Calculated properties

1. yttrium tetraboride (P4/mbm), phosphorus on the boron site (P_B) (site 1 of 3), 1/32 substitution: hybrid DFT (HSE06) average DOS within approximately ±0.4 eV of the Fermi level 0.108 states/eV per atom